First-principles data

crystal & space group & system & method & result \\
\hline
ThCoSb & F4̄3m & Pt on the Co site, 1 in every 8 substituted & TASK & calculated max. energy gap near EF 0.835 eV; calculated HOMO-LUMO gap 0.000 eV \\
MgZrTiO5 & Cmc21 & N substituting for O (site 5 of 5), 10% N & DD-RSH-CAM & calculated max. energy gap near EF 3.510 eV; calculated HOMO-LUMO gap 3.510 eV; net spin magnetic moment per cell 1 μ_B; largest atomic spin magnetic moment 0.622 μ_B \\